First-principles data

crystal, symmetry, functional, surface energy [J/m²]
FeSc₂Si₂ (201̄) surface, "C2/m, monoclinic", DFT (r2SCAN), 1.28
OsTa₃W₂ (010) surface, "Cmmm, orthorhombic", DFT (r2SCAN), 3.13